{"compound": "CsInBr2", "space_group": "Amm2", "method": "r2SCAN", "density ρ [g/cc]": 4.49, "energy relative to the most stable decomposition products [meV atom⁻¹]": 50, "energy of cohesion [eV per atom]": 2.80}
{"compound": "Cs3N2Br9", "space_group": "Imm2", "method": "r2SCAN", "density ρ [g/cc]": 3.60, "energy relative to the most stable decomposition products [meV atom⁻¹]": 77, "energy of cohesion [eV per atom]": 2.56}
{"compound": "MnTiCl5", "space_group": "P2/c", "method": "r2SCAN+U", "density ρ [g/cc]": 2.63, "energy relative to the most stable decomposition products [meV atom⁻¹]": 6}
{"compound": "Ta5Ir3C", "space_group": "P63/mcm", "method": "r2SCAN", "density ρ [g/cc]": 17.96, "energy relative to the most stable decomposition products [meV atom⁻¹]": 46, "energy of cohesion [eV per atom]": 8.26, "total density of states (TDOS) at E_F [per eV per atom]": 0.86}